Calculated properties

Within HSE06, CsLiNpSe3 (space group Cmcm, no. 63) is found to have a calculated band gap of 1.98 eV.
Sr2Ni(PO4)2 (space group P21/c) was studied in HSE06, where its calculated band gap equals 5.32 eV.